Calculations on C (carbon) [C2/m] (+1% uniaxial strain along [100], other dimensions held) with MEAM (force field) (remark: doubtful: it relaxed to a cell whose proportions differ from the given one's by over 8%) yield a strain energy of 1.291 meV atom⁻¹ and a uniaxial tensile stress (negative in compression) of 6.778 GPa.
Calculations on intermetallic MnNi₆Zn [P6̄m2] (-3.6% uniaxial strain along [1-100]) with DFT-r2SCAN (remark: doubtful) yield a strain energy of 10.05 meV atom⁻¹.
Calculations on ζ-FeZn₁₃ (+2.4% biaxial strain in the (001) plane, other dimensions held) with DFT-r2SCAN (remark: doubtful) yield a strain energy of 11.16 meV atom⁻¹.
With GFN1-xTB (tight binding), we obtain for Hf1 N8 Si5 [I4̄] (+3% biaxial strain in the (001) plane, other dimensions held) a strain energy of 24.62 meV atom⁻¹ and a ⟨σ_∥⟩ (tension positive) of 11.20 GPa.
Calculations on C5FeO5 [C2/c] (-2% biaxial strain in the (001) plane) with r²SCAN+rVV10 yield a strain energy of 0.768 meV atom⁻¹ and a ⟨σ_∥⟩ (tension positive) of -0.448 GPa.
Calculations on face-centered cubic platinum (-1.2% uniaxial strain along [001]) with EAM (force field) yield a strain energy of 0.284 meV atom⁻¹ and a uniaxial tensile stress (negative in compression) of -0.484 GPa.
Calculations on intermetallic Ti₂V₄Pd₃ [Fmm2] (+3% shear strain between [010] and [001]) with SevenNet-l3i5 (machine-learned potential) yield a strain energy of 2.420 meV atom⁻¹ and a shear stress τ of 1.751 GPa.
With DFT-r2SCAN, we obtain for intermetallic LuGa₂Al₂ [I4/mmm] (-1% biaxial strain in the (001) plane) a strain energy of 1.947 meV atom⁻¹ and a ⟨σ_∥⟩ (tension positive) of -1.598 GPa.